wurtzite gallium(III) nitride in P6<sub>3</sub>mc (+2% equibiaxial strain in (0001), other strain components zero) was studied in Stillinger-Weber (force field), where its lowest zone-centre optic mode frequency (negative when imaginary) equals 171.4 cm⁻¹.
Within PBE+D3(BJ), W<sub>2</sub>S<sub>3</sub>Se in P3m1 (+1% equibiaxial strain in (0001), other strain components zero) is found to have a lowest zone-centre optic mode frequency (negative when imaginary) of 27.18 cm⁻¹.
TiW in Cmmm was studied in DFT-LDA, where its lowest zone-centre optic mode frequency (negative when imaginary) equals 163.5 cm⁻¹.
Within GGA-PBEsol, ZrBeSi in P6<sub>3</sub>/mmc is found to have a lowest zone-centre optic mode frequency (negative when imaginary) of 186.6 cm⁻¹.